CdAgRbSe2 (space group #119) was studied in MACE-MPA-0+D3(BJ) (machine-learned potential), where its E_f equals -0.68 eV per atom.
rutile GeO2 (space group #136) was studied in r2SCAN, where its median photon energy of the optical transitions equals 11.36 eV.
Within PET-MAD-S 1.6 (machine-learned potential), Nb5Ag (space group Cmmm) is found to have an E_f of 0.15 eV per atom.
Within SevenNet-0 (machine-learned potential), HfScGa4 (space group Pmmm) (1 + 1 superlattice) is found to have an E_f of -0.47 eV per atom.